When monoclinic NbMoAs<sub>2</sub> (Pc) is calculated with DFT-r2SCAN, the mean Mo–neighbor distance (6 nearest neighbors) is 2.587 Å.
We ran DFT-r2SCAN on monoclinic Ti<sub>4</sub>NbMo<sub>3</sub>Fe<sub>4</sub> (P2/m) and found that its mean Mo–neighbor distance (6 nearest neighbors) is 2.492 Å and its mean Nb–neighbor distance (6 nearest neighbors) is 2.509 Å.
We ran rev-vdW-DF2 on monoclinic WMo<sub>3</sub>Se<sub>8</sub> (Cm) and found that its mean Mo–neighbor distance (6 nearest neighbors) is 2.541 Å.
We ran r2SCAN+rVV10 on MoW3O8F8 (Imm2) and found that its mean Mo–neighbor distance (6 nearest neighbors) is 1.912 Å.
We ran r2SCAN+D3(BJ) on monoclinic W<sub>2</sub>ReMo<sub>2</sub>S<sub>6</sub>Se<sub>4</sub> (Cm) and found that its mean Mo–neighbor distance (6 nearest neighbors) is 2.475 Å and its mean Re–neighbor distance (6 nearest neighbors) is 2.424 Å.
When TaMoW2Se8 (Pmm2) is calculated with r2SCAN+D3(BJ), the mean Mo–neighbor distance (6 nearest neighbors) is 2.537 Å.
We ran DFT-PBEsol on monoclinic Mo<sub>2</sub>Sn<sub>3</sub>Te<sub>10</sub> (C2/m) and found that its mean Mo–neighbor distance (6 nearest neighbors) is 2.716 Å.